Simulation summary

When an O guest atom in an interstitial hole of the asymmetric 22° (10 $\bar{9}$ $\bar{1}$ 7)/(5 $\bar{1}$1 6 7) grain boundary of A3 (hcp) Ru (site ranked 129 of 136 from the most stable by a learned potential, 0.84 solute atoms per nm²) is calculated with RPBE (remark: not checked against measurements; the solute changed the boundary's structure), the energy change on moving the solute from its most stable site in bulk Ru to this site (negative if bound) is -0.33 eV.